We ran PBE on the ordered Si0.5Ge0.5C(110) surface in P4/mmm (8.5-Å-thick slab) and found that its mean distance to the nearest neighbour is 2.062 Å, its distance between the film's outermost nuclei is 6.608 Å and its shortest distance between two atoms is 1.986 Å.
We ran Stillinger-Weber (force field) on HgZn2Te3 in P3m1 and found that its bulk modulus is 49 GPa.
We ran PET-OMat-S (machine-learned potential) on CoPdNi4Si12 in Cmmm and found that its volume is 14 Å³ per atom.
We ran mBJ on Ge substituting for N (site 1 of 2) in beta-silicon nitride (1 out of 16) (remark: doubtful) and found that its net spin moment of the cell is 0.500 μB and its largest spin moment on one atom is 0.204 μB.
When Al substituting for Zn (site 3 of 3) in ordered Cd0.5Zn0.5Te in P3m1 (1 out of 9) is calculated with r²SCAN, the calculated widest gap near the Fermi level is 1.002 eV and the calculated gap between filled and empty levels is 0.000 eV.
We ran RPBE on bcc iron and found that its density of states within about 0.4 eV of the Fermi level is 0.952 states/eV per atom, its spin polarisation near the Fermi level is 21.38 % and its largest spin moment on one atom is 2.297 μB. Measurements on it find an ordered moment of 2.175 μB (α, for Fe, 300 K, spin moment).
When wurtzite tin carbide in P6_3mc is calculated with MACE-MPA-0 (machine-learned potential), the energy of formation is 0.7 eV per atom.
We ran LDA on a 2D form of Sb2Se2Te in R3m (3 layers thick) (remark: doubtful: the gap is so narrow that the bands may be crossed or inverted) and found that its calculated band gap is 0.1 eV.